r²SCAN gives the (10$\bar{1}$3) surface of trigonal Pd$_{3}$Au$_{8}$In (space group P3m1) a surface energy of 1.06 J/m2.